{"formula": "β-ZrF4 (100) surface", "case": "reaction Zr(dmae)* + 3 F* → Zr vacancy + ZrF3(dmae)(g) (dmae = 2-dimethylaminoethoxide) at a top Zr atom (originally bonded to 6 F), surface unit cell of 1.54 nm²", "xc": "HSE06-D3(BJ)//r2SCAN+rVV10", "remark": "not checked against measurements", "E_des(etch product) [eV]": 3.92}
{"formula": "Al_Zr defect in an MIM stack of orthorhombic Hf0.5Zr0.5O2 between TiN(111) electrodes with an excess of 5.6 O/nm²", "case": "6.3×10¹³ defects/cm² in orthorhombic Hf0.5Zr0.5O2, on a site with 7 O neighbors, 5.4 Å from the electrode's surface plane at interface 1", "xc": "r²SCAN", "remark": "one site in one model; not checked against measurements", "formation enthalpy at the electrode's Fermi energy, relative to fcc Al and hcp Zr metals [eV]": 1.31}
{"formula": "gas-phase dissociative ionization e⁻ + La(iPr-fmd) → La⁺ + iPr-fmd + 2 e⁻", "case": "iPr-fmd: N,N'-diisopropylformamidinato", "xc": "r2SCAN-D4//ωB97X-D3(BJ)", "remark": "not checked against measurements; a ground state's spin is unsure; an atom's spin-orbit lowering may be too small", "thermochemical onset at 0 K [eV]": 9.46}
{"formula": "aqueous-phase reaction between H2O and SiH(GeH3)3 forming SiH(OH)(GeH3)2 and GeH4", "case": "purely implicit solvation in pure water, undissociated molecules at 1 M", "xc": "PBE0-D3(BJ)/SMD//B3LYP-D4", "remark": "checked against only a few measurements", "Gibbs free energy of reaction at 25 °C [kJ mol⁻¹]": -32.9}
{"formula": "the reaction TiCl3* → TiCl2* + Cl* on Si/Ti-terminated C54-TiSi2(131) (axes a < b < c)", "xc": "RPBE//rev-vdW-DF2", "remark": "this method puts whole depositions too far uphill", "ΔE of reaction with adsorbates at infinite separation [eV]": -0.16}
{"formula": "aqueous cleavage of the Ti-N bond of Ti(NH2)3-NHTi(NH2)3 (a cluster model of a nitrogen-rich nitride of Ti) by H3PO4", "case": "microsolvated by 3 extra waters, 1 mol/L etchant, metal binds the entering ligand first", "xc": "ωB97M-V/SMD//B3LYP-D4", "remark": "this method missed its lab check; includes the metal's uptake of water; the metal may hold too few waters; forms with a further bridge, which can be much lower, were left out", "Gibbs energy change ΔG for forming the prereaction complex from the separated reactants at 25 °C [kJ mol⁻¹]": -378.1, "ΔG of the intermediate vs. separated reactants (bond intact, new ligand other than H2O on the metal, 25 °C) [kJ mol⁻¹]": -445.8, "Gibbs free energy of the product complex relative to the separated reactants at 25 °C [kJ mol⁻¹]": -546.3}
{"formula": "Rh", "sg": "Fm-3m", "case": "V on Rh's site at the intrinsic stacking fault on (111)", "xc": "r²SCAN", "remark": "this method missed its lab check", "Δγ per 1% of sites (dilute random solution estimate) [mJ/m²]": -14.5}
{"formula": "reactant complex (RC) of the protolysis In(CH3)3(g) + CH3OH(g) → In(CH3O)(CH3)2(g) + CH4(g)", "case": "spin multiplicity 1", "xc": "ωB97X-D3(BJ)", "entropy relative to the separated reactants at 298 K and 1 bar [J/(mol K)]": -145.7, "sum of Hirshfeld atomic charges Σq over the fragment from reactant 1 [e]": -0.19}
{"formula": "bare Mo(110) surface", "case": "reaction MoCl5 → MoCl5* (between the inhibitors) at a full inhibitor layer of 1-octanethiol (bound by OctSH → C8H17S* + ½ H2; 5.9 per nm²), less one molecule per cell,, supercell area 1.54 nm², p_gas = 10 Pa", "xc": "transition-state theory on optB88-vdW//r2SCAN+rVV10", "remark": "not checked against measurements; each molecule is taken to wait as the bound ion; from a constrained structure, not a true saddle; its electronic state is in doubt; the inhibitors move aside, over an unknown barrier; the reference layer relaxed to a lower form; the top may be a constrained point on the way into the layer; with estimated vibrations", "log10(k_rev/s⁻¹) at 400 °C": -14.2}
{"formula": "gaseous IrClBr2", "case": "name: dibromochloroiridium", "xc": "ωB97M-V//ωB97X-D3(BJ)", "remark": "not checked against measurements", "vertical ionization potential [eV]": 9.52, "vertical electron affinity EA_v [eV]": 3.32}
{"formula": "gaseous SiHBr2I⁻", "case": "doublet, anion of: dibromoiodosilane", "xc": "ωB97X-D3(BJ)", "Si Hirshfeld charge [e]": 0.07, "H Hirshfeld charge [e]": -0.10, "min. signed Hirshfeld charge on one Br atom [e]": -0.34, "most positive Hirshfeld charge on a single Br atom [e]": -0.24, "I Hirshfeld charge [e]": -0.39, "Hirshfeld atomic spin population of silicon": 0.46}
{"formula": "(110)-oriented ZnF2 surface", "case": "reaction Zn* + 2 F* + 2 HI(g) → Zn vacancy + ZnI2(g) + 2 HF(g) at a top Zn atom (originally bonded to 5 F), surface unit cell of 1.65 nm²", "xc": "ωB97M-V//r2SCAN+rVV10", "remark": "r2SCAN+rVV10 missed its lab check on which materials etch", "ΔE_rxn per atom removed (overall reaction) [eV]": 1.97}
{"formula": "polar orthorhombic ZrO2 (space group Pca2_1) with 12.5% of the cations replaced by In and 12.5% by Ta", "case": "σ = 0, Zr24In4Ta4O64 SQS (one configuration), monodomain, direction 1 = longest axis, direction 3 = +P defined from the fluorite structure", "xc": "GGA-PBEsol", "remark": "not checked against measurements", "piezoelectric strain coefficient d33 [pm/V]": -2.7, "piezoelectric strain coefficient d31 [pm/V]": -6.0, "piezoelectric strain coefficient d32 [pm/V]": -2.0, "piezoelectric strain coefficient d15 [pm/V]": -4.6, "piezoelectric strain coefficient d24 [pm/V]": 9.1, "substrate-clamped piezoelectric response d33,f along c [pm/V]": -5.01}
{"formula": "substitutional nitrogen impurity (N_O) in amorphous InGaZnO4 prepared by melt quenching at 270 K/ps", "case": "oxygen position formerly bound to gallium (1.82 Å) and indium (2.14, 2.32 Å), electron chemical potential at the CBM, atomic references ½N2 and ½O2", "xc": "HISS", "remark": "a learned potential made the glass; not checked against measurements, and a related check on crystals missed; a single hole may be bound too weakly; one site in one model", "energy required to form the defect in charge state 0 [eV]": 4.64}
{"formula": "Pd5 cluster on Cu(100)", "case": "lowest-energy 3D or upright configuration", "xc": "r2SCAN+rVV10", "minimum intra-cluster Pd-Pd bond length [Å]": 2.65, "closest contact with a surface Cu atom [Å]": 2.46, "qB(cluster) [e]": -0.86, "Hirshfeld net spin population N↑ − N↓ of the cluster [μB]": 0.0, "binding energy of the cluster to the surface, relative to the free cluster in the same frozen geometry (positive if bound) [eV]": 10.69}
{"formula": "gas-phase dissociative ionization e⁻ + Hf(OtBu)3 → Hf(OtBu)2⁺ + OtBu + 2 e⁻", "xc": "ωB97M-V//ωB97X-D3(BJ)", "remark": "not checked against measurements", "thermochemical onset at 0 K [eV]": 10.93}